DFT results

| crystal | space group | functional | remark | electron effective mass m* [m_0] |
|---|---|---|---|---|
| PbHgSe2 | R3m | GLLB-SC | - | 0.28 |
| ordered Mg2.5Zn0.5Al2N4 | P1 | r²SCAN | - | 0.29 |
| GeSb2SeTe3 | R3m | rev-vdW-DF2 | doubtful: the gap is so narrow that the bands may be inverted | 0.12 |
| YGaAl2O6 | R3 | PBE | - | 0.38 |
| Tl4SeS3 | Fmm2 | optB86b-vdW | - | 0.27 |
| ordered YTa0.5Nb0.5O4 | C222 | PBEsol | doubtful | 0.48 |
| Sn3Hf3S6TeSe5 | P31m | PBE | - | 0.52 |
| Mg6SSe2Te3 | Cm | GLLB-SC | - | 0.26 |
| ordered Rb0.5K0.5H | R-3m | PBE+D3(BJ) | doubtful | 0.50 |
| ordered Sc0.75Al0.25N | R-3m | PBE | doubtful: the gap is so narrow that the bands may be inverted | 0.28 |
| SnTiSiO6 | P1 | PBE | - | 1.30 |
| ScInGe2O7 | C2 | PBE | - | 0.36 |